Computed values

[DFT-r2SCAN] CrCo2 (Cmcm): ħω_p = 2.10 eV, Fermi velocity vF (rms) = 1.69 ×10⁵ m/s, ρ0 × λ = 21.4 ×10⁻¹⁶ Ω m², smallest intraband plasma frequency = 1.82 eV, highest plasma frequency ωp in any direction = 2.41 eV, ρλ product along the best axis = 17.2 ×10⁻¹⁶ Ω m²
[r2SCAN+rVV10] HgGeSe (C2/m): ħω_p = 1.72 eV, Fermi velocity vF (rms) = 5.26 ×10⁵ m/s, ρ0 × λ = 98.3 ×10⁻¹⁶ Ω m², smallest intraband plasma frequency = 1.10 eV, highest plasma frequency ωp in any direction = 2.35 eV, ρλ product along the best axis = 59.1 ×10⁻¹⁶ Ω m²